e + HfHF2 → F + HfHF+ + 2e (dissociative ionization, gas phase) by ωB97M-V//ωB97X-D3(BJ) (remark: not checked against measurements) → 0 K thermochemical threshold energy 14.17 eV